Crystal & Symmetry & Case & experimental value & Method & Remark & Result \\
\hline
wurtzite AlN & P6₃mc & S_{N}–V_{N} complex & - & PBE0 & - & (+2/+3) CTL above the VBM 0.80 eV; (+1/+2) CTL above the VBM 3.78 eV; (0/+1) CTL above the VBM 4.43 eV; (−1/0) CTL above the VBM 5.23 eV; (−2/−1) CTL above the VBM 5.74 eV \\
ScSbSe₃ & P2₁/m & Te_{Sb} & - & DD-RSH-CAM & - & (−1/+1) CTL above the VBM 0.37 eV; (−1/+1) CTL below the CBM 0.87 eV \\
ordered CdSe₀.₇₅S₀.₂₅ & Pmn2₁ & F_{S}, in the growth regime where the defect forms most readily & - & r²SCAN+rVV10 with HSE06 band edges & further charges may be stable & formation energy at the VBM for charge state +1 -0.32 eV; formation energy at the VBM for charge state -1 3.01 eV \\
(001)-oriented C₁₀H₁₅CaNO₉P₂ surface & P-1 & outermost layer H, subsurface O & - & r²SCAN+rVV10 & - & H surface-atom displacement along the outward normal, referenced to the slab center 0.26 Å \\
(10-11)-oriented delta-MoN surface & P6₃mc & outermost layer 2 N, subsurface 4 Mo & MoN (phase not stated): work function = 5.33 eV (capacitor top electrode material) & r2SCAN & - & WF 3.78 eV \\
(001)-oriented ReRbO₄ surface & I4₁/a & outermost layer 2 O, subsurface RbRe & - & r2SCAN & - & theoretical surface electronic gap 4.73 eV \\
V₃Ag₂TeS₆ & Pm & Ag_Te + Te_Ag antisite pair, charge: 0 & - & r2SCAN & - & E_f (close antisite pair) 1.11 eV \\
MgCN₂ & P6₃/mmc & S_{N} & - & r²SCAN with HSE06 band edges & - & (0/+1) CTL above the VBM 2.70 eV; (0/+1) CTL below the CBM 2.27 eV; (−1/0) CTL above the VBM 2.99 eV; (−1/0) CTL below the CBM 1.98 eV; (−2/−1) CTL above the VBM 4.25 eV; (−2/−1) CTL below the CBM 0.72 eV \\
h-BN & - & Mg_{B}–Mg_{B} complex & - & HSE06 & Mg_B–Mg_B(+2) can rearrange into a lower defect; the host may rearrange around Mg_B–Mg_B(+2); the host may rearrange around Mg_B–Mg_B(+1); Mg_B–Mg_B can rearrange into a lower defect & (+1/+2) CTL above the VBM 0.03 eV; (+1/+2) CTL below the CBM 5.52 eV \\
BeZn₃Se₄ & I-42m & vanadium on the Zn site, Wyck. 4d, x/a = 0, y/b = 0.5, z/c = 0.25 & - & r²SCAN with HSE06 band edges & - & (0/+1) CTL above the VBM 1.49 eV; (0/+1) CTL below the CBM 1.49 eV \\
(110)-oriented Cs₂B₁₂H₁₂ surface & Fm-3 & outermost layer H, subsurface 2 H, B and B₂H₂ & - & r2SCAN & - & H surface-atom displacement along the outward normal, referenced to the slab center -0.08 Å \\
β-SbO2 & C2/c & S on O's site, site 8f at 0.19 0.45 0.68 & - & r²SCAN with HSE06 band edges & - & full width at half maximum of the emission band at room temperature for electron capture at charge +1 0.50 eV \\
baddeleyite-type HfO₂ & - & C_{O}–Cuᵢ complex & - & HSE06 & C_O–Cu_i(+5) may not be converged; a level of C_O–Cu_i may be missing & metastable (+5/+6) CTL above the VBM 1.14 eV; metastable (+5/+6) CTL below the CBM 4.55 eV \\
wurtzite InP & - & O_{P} & - & DD-RSH-CAM & - & (0/+1) CTL above the VBM 1.15 eV; (0/+1) CTL below the CBM 0.40 eV; (−1/0) CTL above the VBM 1.48 eV; (−1/0) CTL below the CBM 0.06 eV \\
NaLaGa4S8 & Fddd & S vacancy, site 32h at 0.0 0.0 0.58, in the growth that favours it most & - & r²SCAN with HSE06 band edges & further charges may be stable & defect formation energy E^f for a mid-gap Fermi level 1.61 eV \\
HgCu₂GeTe₂Se₂ & C2 & La_{Hg} & - & HSE06 & - & (0/+1) CTL above the VBM 0.42 eV; (0/+1) CTL below the CBM 0.00 eV \\